Calculated properties

r²SCAN run on InHfSe3 (space group P-3m1) finished: electronic permittivity by r2SCAN = 8.11